formula & symmetry & system & theory & remark & ω$_{max}$(Γ) [cm-1] \\
\hline
ordered Cd$_{0.5}$Hg$_{0.5}$S & R3m & +1% strain along [11$\bar{2}$0], no Poisson relaxation & PET-MAD-S 1.6 (machine-learned potential) & without LO-TO splitting & 284 \\
MgLu & Pm$\bar{3}$m & - & rev-vdW-DF2 & without LO-TO splitting & 224 \\